amorphous 3:2:1 indium-gallium-zinc oxide, Zn atom (bonded to 3 O; to 4 O without the defect; 2.54 Å from the defect) at an O vacancy holding one H (charge +1; as H on metal; the missing O was bonded to 1 Ga and 3 Zn; nearest metals Ga at 1.8 Å, Zn at 2.1 Å, Zn at 2.4 Å, Zn at 2.5 Å and In at 3.2 Å)
functional: r2SCAN meta-GGA
remark: not checked against measurements; a learned potential made the glass; without the cell's charged background, about 0.2 eV higher per unit of positive charge; with the core hole its sign may differ
initial-state Zn 1s core-level binding energy shift relative to the Zn average in the defect-free film: 0.49 eV
change in the atom's initial-state Zn 1s binding energy on introducing the defect: 0.81 eV

alpha-Al2O3 (space group R-3c), Rh on Al's site, charge -2, spin 1, about C3 symmetry, nucleus: Al with 6 O at 1.81 to 2.08 Å, 2.75 Å from the atom with the most spin, mean of 3 alike
functional: DD-PBE0 on HSE06 geometries
remark: the isotropic part lacks core polarization
²⁷Al isotropic hyperfine coupling constant: -2.35 MHz
²⁷Al anisotropic hyperfine constant b (A∥ = a + 2b): 0.79 MHz

HfO₂ (hafnia) (space group Pca2₁), tungsten replacing hafnium (W_Hf), M_tot = 3 μ_B at q = -1, M_tot = 2 μ_B at q = -2
functional: HISS
remark: one charge is never the lowest (negative U); such values missed their lab check
vertical photoionisation energy for electron release from charge state -2: 2.30 eV
vertical transition energy for radiative hole capture, initial charge state -2: 4.67 eV

α-cristobalite SiO₂(101) surface with 4.9 single silanol groups per nm², band of the O-H stretch of hydrogen-bonded OH bonded to Si (one mode per cell) at the reacting site after the step O-Ru(C5H5)* + HCOOH → O-Ru(O2CH)* + CpH (earlier: RuCp2 binds at O-H and loses Cp as CpH), 1.6 nm² surface cell
functional: DFT (PBEsol)
remark: not checked against measurements; the product may have lower forms
absolute IR intensity A per cell (E-field perpendicular to the surface): 220 km/mol